{"compound": "cobalt monosilicide", "space_group": "P2₁3", "system": "hydrogen trapped by the cobalt vacancy, H adjacent to 2 Co and 1 Si", "method": "DFT-r2SCAN", "shortest H-Co interatomic distance [Å]": 1.60, "shortest H-Si interatomic distance [Å]": 2.08, "H–vacancy distance (vacancy on the nearest ideal Co site) [Å]": 1.38}